Simulation summary

Formula & Space group & Theory & Remark & Cell volume per atom [Å³/atom] \\
\hline
AsOF & Pna21 & rVV10 & doubtful: it relaxed to a cell whose proportions differ from the given one's by over 8% & 17 \\